First-principles data

Zn17Gd2 (space group R-3m) was studied in DFT-r2SCAN, where its largest atomic moment equals 7.13 μB, its magnetisation equals 0.00 T, its size of the spin polarisation at Fermi level equals 0.00 % and its lead of parallel spins over the best other order equals -15 meV per magnetic atom.
Within DFT-r2SCAN, Ga3Cu2Zr2 (space group Cmcm) is found to have an energy of formation of -0.51 eV/atom.